First-principles data

Crystal  Space group  Method  Remark  Formation energy [eV per atom]
Sc3Au2Ga4  C2/m, No. 12  rev-vdW-DF2  doubtful: it includes the strain energy of another functional's geometry  -0.7